First-principles data

Calculations on 4H-SiC:N (P63mc, 0.781% of C sites, [N] = 3.8×10²⁰ cm⁻³) (periodic neutral impurity centers of 3m symmetry, hexagonal site with a first shell of 4 Si, pristine r2SCAN lattice vectors, non-SOC calculation) with TASK on r2SCAN geometries (remark: the same calculation in HSE06 missed its lab check; another form is close in energy, and other methods may prefer it) yield a theoretical change in Eg with doping (host-like valence edge to host-like conduction edge) of -0.013 eV.
Calculations on 3C-SiC (F-43m) with Te on 3.12% of the Si sites (1.5×10²¹ cm⁻³) (periodic array of neutral dopants, at the undoped r2SCAN lattice, site symmetry -43m, no spin-orbit coupling) with TASK on r2SCAN geometries (remark: the same calculation in HSE06 missed its lab check; another form is close in energy, and other methods may prefer it) yield a theoretical change in Eg with doping (host-like valence edge to host-like conduction edge) of -0.160 eV.
Calculations on SiGe (F-43m) with Sn replacing 3.12% of the Si atoms (7.3×10²⁰ cm⁻³) (atomically ordered alloy, neutral dopants on a regular lattice, r2SCAN cell of the dopant-free crystal, SOC off) with HSE06 on r2SCAN geometries (remark: this method missed its lab check) yield a theoretical change in Eg with doping (host-like valence edge to host-like conduction edge) of -0.036 eV.
Calculations on the R3m phase of InGaZnO4 with silicon impurities occupying 6.25% of the indium lattice sites (7.7×10²⁰ per cm³) (Ga/Zn layer-ordered crystal, periodic neutral dopants, pristine r2SCAN cell, no SOC) with r²SCAN (remark: the same calculation in HSE06 missed its lab check) yield a theoretical change in Eg with doping (host-like valence edge to host-like conduction edge) of -0.079 eV.
Calculations on crystalline Si3Ge (P-4m2) with 2.5×10²⁰ cm⁻³ of B impurities at 2.08% Ge-site occupancy (atomically ordered alloy, neutral dopants on a regular lattice, r2SCAN cell of the dopant-free crystal, SOC off) with r²SCAN (remark: the same calculation in HSE06 missed its lab check) yield a theoretical change in Eg with doping (host-like valence edge to host-like conduction edge) of 0.000 eV.
Calculations on a 3C-SiC crystal (F-43m) with 3.0×10²¹ antimony atoms per cubic centimeter incorporated on 6.25% of its silicon sites (regularly spaced neutral dopants, constrained to the pristine r2SCAN cell, no SO coupling) with r²SCAN (remark: the same calculation in HSE06 missed its lab check) yield a theoretical change in Eg with doping (host-like valence edge to host-like conduction edge) of -0.032 eV.
Calculations on Ge (Fd-3m) with Sb on 1.85% of the Ge sites (8.1×10²⁰ cm⁻³) (periodic array of neutral dopants, at the undoped r2SCAN lattice, no spin-orbit coupling, conduction band edge taken at L) with TASK on r2SCAN geometries (remark: the same calculation in HSE06 missed its lab check; the band edge that is followed isn't the host's outermost in this method) yield a theoretical change in Eg with doping (host-like valence edge to host-like conduction edge) of -0.009 eV.
With LAK on r2SCAN geometries, we obtain for H-doped β-Ga2O3 (C2/m, 1.67% of O sites substituted, 9.5×10²⁰ cm⁻³) (dopants: neutral and periodic, site neighbors: 3 Ga (1 tetrahedral), lattice: undoped r2SCAN, site symmetry: m, SOC: off) (remark: the same calculation in HSE06 missed its lab check; another form is close in energy, and other methods may prefer it) a theoretical change in Eg with doping (host-like valence edge to host-like conduction edge) of 0.124 eV.
Calculations on GaN:Sn (P6_3mc, N_Sn = 6.1×10²⁰ cm⁻³, substitutional on 1.39% of the Ga sublattice) (regularly spaced neutral dopants, constrained to the pristine r2SCAN cell, no SO coupling) with r²SCAN (remark: the same calculation in HSE06 missed its lab check) yield a theoretical change in Eg with doping (host-like valence edge to host-like conduction edge) of -0.071 eV.
Calculations on substitutional Si_(1−x)Sn_x (Fd-3m, x = 3.12%, [Sn] = 1.5×10²¹ cm⁻³) (regularly spaced neutral dopants, constrained to the pristine r2SCAN cell, no SO coupling) with r²SCAN (remark: the same calculation in HSE06 missed its lab check) yield a theoretical change in Eg with doping (host-like valence edge to host-like conduction edge) of -0.063 eV.
With r²SCAN, we obtain for Ia-3 In2O3 with 9.5×10²⁰ H atoms/cm³ occupying 2.08% of the O positions (regularly spaced neutral dopants, constrained to the pristine r2SCAN cell, no SO coupling) (remark: the same calculation in HSE06 missed its lab check) a theoretical change in Eg with doping (host-like valence edge to host-like conduction edge) of 0.238 eV.
With TASK on r2SCAN geometries, we obtain for GaAs (space group F-43m) doped with Cd to 1.4×10²¹ cm⁻³ (6.25% substitution of Ga) (regularly spaced neutral dopants, constrained to the pristine r2SCAN cell, no SO coupling) (remark: the same calculation in HSE06 missed its lab check) a theoretical change in Eg with doping (host-like valence edge to host-like conduction edge) of -0.048 eV.